formula; case; functional; remark; net spin moment (charge state +2) [μB]; shortest distance across the vacancy, Al-Al (charge state +2) [Å]
O vacancy in the vicinity of the a-SiO2/a-Al2O3 interface; 1.2 Å into the amorphous Al2O3 from interface 2, at a site bonded to 2 Al; HSE06; one site in one model; 0.00; 6.29